Ba₂MgMo₄O₁₀(SeO₃)₄ in P1 by r2SCAN+U → Se–O nearest-neighbor distance 1.69 Å, Mo–O nearest-neighbor distance 1.70 Å, Mg–O nearest-neighbor distance 1.90 Å, Ba–O nearest-neighbor distance 2.63 Å
SrCuTiSe₃ (strontium copper titanium selenide) in Cmcm by r²SCAN → Cu–Se nearest-neighbor distance 2.40 Å, Ti–Se nearest-neighbor distance 2.68 Å, Sr–Se nearest-neighbor distance 3.12 Å
C7H6FNS in P-1 by r2SCAN+rVV10 → H–N nearest-neighbor distance 1.01 Å, C–H nearest-neighbor distance 1.08 Å, C–N nearest-neighbor distance 1.32 Å, C–F nearest-neighbor distance 1.35 Å, distance between nearest carbon atoms 1.38 Å, C–S nearest-neighbor distance 1.68 Å
NaErO₂ (sodium erbium oxide) in R3̄m by r²SCAN → Er–O nearest-neighbor distance 2.26 Å, Na–O nearest-neighbor distance 2.50 Å
Rb2RuI2Cl4 in C2/m by r2SCAN+rVV10 → Ru–Cl nearest-neighbor distance 2.34 Å, Ru–I nearest-neighbor distance 2.70 Å, Rb–Cl nearest-neighbor distance 3.46 Å
Hf-Pd-Au compound HfPd₁₂Au₆ in R3̄ by r²SCAN → distance between nearest palladium atoms 2.77 Å, Hf–Pd nearest-neighbor distance 2.79 Å, Pd–Au nearest-neighbor distance 2.80 Å
Y₂CrB₆ (yttrium chromium boride) in Pbam by r²SCAN → distance between nearest boron atoms 1.72 Å, Cr–B nearest-neighbor distance 2.33 Å, Y–B nearest-neighbor distance 2.58 Å
CaPtGaAl2 in I4mm by r²SCAN → Pt–Al nearest-neighbor distance 2.49 Å, Pt–Ga nearest-neighbor distance 2.51 Å, Ca–Ga nearest-neighbor distance 3.16 Å
ordered K₁.₅Na₀.₅TlBr₃ in C2/m by r2SCAN+rVV10 → Na–Br nearest-neighbor distance 3.08 Å, K–Br nearest-neighbor distance 3.20 Å, Tl–Br nearest-neighbor distance 3.27 Å
Cu5Si in P-62m by r²SCAN → distance between nearest copper atoms 2.49 Å, Cu–Si nearest-neighbor distance 2.51 Å
Rh4GeAs3 in Pm by r²SCAN → Rh–As nearest-neighbor distance 2.42 Å, Rh–Ge nearest-neighbor distance 2.44 Å
VS2I2 in P-1 by r2SCAN+rVV10 → distance between nearest sulfur atoms 1.99 Å, V–S nearest-neighbor distance 2.39 Å, V–I nearest-neighbor distance 2.85 Å